DFT results

With HISS, we obtain for an interface-adjacent O vacancy for o-Hf0.5Zr0.5O2(100) on a-SiO2 (5.0 Å into the amorphous SiO2 from interface 1, total charge 0, reaction: Si-Si + H2O → Si-OH + H-Si) (remark: one path at one site in one model; may include a change elsewhere in the stack; not checked against measurements) a relative energy of the transition state (zero: separated neutral site and H2O gas molecule) of 1.30 eV.
Calculations on a regular Si-O bond near the interface of SiO2 on the polar faces of 4H-SiC (0.1 Å into the amorphous SiO2 from interface 1, the Si face, (0001), of 4H-SiC against SiO2, total charge 0, reaction: Si-O + H2O → Si-OH + H-O) with DFT-r2SCAN (remark: one path at one site in one model; the bonds that change differ from those named; more than one step, with one saddle converged; not checked against measurements) yield a relative energy of the transition state (zero: separated neutral site and H2O gas molecule) of 2.27 eV.
Calculations on a normally bonded Si-Si pair near the interface between SiO2 and the (001) face of Si0.75Ge0.25 constrained to the Si in-plane lattice parameter (1.6 Å into the Si0.75Ge0.25 from interface 1, total charge 0, reaction: among the atoms of Si-Si + H2O, a step that breaks Si-Si and O-H and forms Si-O, Si-H and Si-O) with r2SCAN+rVV10 (remark: one path at one site in one model; a more direct path may be much lower; not checked against measurements) yield a relative energy of the transition state (zero: separated neutral site and H2O gas molecule) of 1.80 eV.
Calculations on a regular Al-O bond near the interface of Al2O3 on As-terminated In0.5Ga0.5As(001) (1.0 Å into the amorphous Al2O3 from interface 1, the upper As-terminated (001) face of In0.5Ga0.5As against Al2O3, total charge 0, reaction: Al-O + H2O → Al-OH + H-O) with r2SCAN+rVV10 (remark: one path at one site in one model; the bonds that change differ from those named; not checked against measurements) yield a relative energy of the transition state (zero: separated neutral site and H2O gas molecule) of 1.09 eV and an energy of the final state with respect to the neutral site plus free H2O of -1.62 eV.
Calculations on a regular In–O bond near the a-SiO2/a-InGaZnO4 interface (model 2) (0.4 Å into the amorphous SiO2 from interface 1, total charge 0, reaction: In-O + H2O → In-OH + H-O) with DFT-r2SCAN (remark: one path at one site in one model; the bonds that change differ from those named; an end point may not be fully relaxed; not checked against measurements) yield a relative energy of the transition state (zero: separated neutral site and H2O gas molecule) of 1.72 eV.
With HISS, we obtain for a regular Al-O bond near the interface of Al2O3 on GaN(0001) (1.6 Å into the amorphous Al2O3 from interface 1, the Ga face, (0001), of GaN against Al2O3, total charge 0, reaction: Al-O + H2O → Al-OH + H-O) (remark: one path at one site in one model; the bonds that change differ from those named; more than one step, with one saddle converged; not checked against measurements) a relative energy of the transition state (zero: separated neutral site and H2O gas molecule) of 1.29 eV.
Calculations on an O vacancy near the interface between monoclinic HfO2(001) and amorphous SiO2, HfO2 on top (2.2 Å into the amorphous SiO2 from interface 1, total charge 0, reaction: Si-Si + H2O → Si-OH + H-Si) with HISS (remark: one path at one site in one model; a route with other bond changes is lower; an end point may not be fully relaxed; not checked against measurements) yield a relative energy of the transition state (zero: separated neutral site and H2O gas molecule) of 1.62 eV.
With r2SCAN+rVV10, we obtain for an O vacancy near the interface of amorphous SiO2 on monolayer MoS2 (2.5 Å into the amorphous SiO2 from interface 1, total charge 0, reaction: Si-Si + H2O → Si-OH + H-Si) (remark: one path at one site in one model; not checked against measurements) a relative energy of the transition state (zero: separated neutral site and H2O gas molecule) of 0.44 eV and an energy of the final state with respect to the neutral site plus free H2O of -2.92 eV.